{"compound": "layered hexagonal AlN alloyed with Li and Ta (4.17% and 4.17% of the cation sublattice, respectively), flat layers imposed", "system": "zero pressure, one Al44Li2Ta2N48 SQS", "method": "DFT-PBEsol", "remark": "not checked against measurements", "E − Ewz [meV per formula unit]": 122.4}
{"compound": "layered hexagonal phase of ZnO with aluminum on 4.17% of the cation sites and a compensating cation-vacancy concentration of 2.08% of those sites, constrained to stay flat", "system": "zero pressure, one Zn45Al2O48 SQS", "method": "r2SCAN+rVV10", "remark": "not checked against measurements", "E − Ewz [meV per formula unit]": 93.3}
{"compound": "AlN in the NaCl (B1) structure containing 8.33% zinc and 8.33% germanium on the metal sites", "system": "zero pressure, one Al40Zn4Ge4N48 SQS", "method": "DFT (r2SCAN)", "remark": "the same calculation in r2SCAN+rVV10 missed its lab check", "E − Ewz [meV per formula unit]": 438.9}
{"compound": "layered hexagonal AlN alloyed with Li and V (8.33% and 8.33% of the cation sublattice, respectively), flat layers imposed", "system": "zero pressure, one Al40Li4V4N48 SQS", "method": "r2SCAN+rVV10", "remark": "not checked against measurements; a structure has almost no gap, so the k-mesh may be too coarse", "E − Ewz [meV per formula unit]": 71.1}
{"compound": "AlN in the NaCl (B1) structure containing 12.5% gallium and 12.5% gadolinium on the metal sites", "system": "zero pressure, one Al36Ga6Gd6N48 SQS", "method": "DFT (r2SCAN)", "remark": "the same calculation in r2SCAN+rVV10 missed its lab check", "E − Ewz [meV per formula unit]": 485.7}
{"compound": "zinc blende AlN with Li on 4.17% of the cation sites and Hf on 8.33% of the cation sites", "system": "stress-free, one quasi-random Al42Hf4Li2N48 cell", "method": "r2SCAN+rVV10", "remark": "not checked against measurements", "E − Ewz [meV per formula unit]": 89.0}
{"compound": "layered h-AlN (constrained flat) doped with 4.17 cat.% Si and with C on 4.17% of the anion sites", "system": "zero pressure, one Al46Si2C2N46 SQS", "method": "DFT-PBEsol", "remark": "not checked against measurements", "E − Ewz [meV per formula unit]": 209.8}
{"compound": "layered hexagonal (held flat) BeO with Zn on 50% of the cation sites", "system": "stress-free, one quasi-random Be24Zn24O48 cell", "method": "DFT (LDA)", "remark": "not checked against measurements", "E − Ewz [meV per formula unit]": 262.6}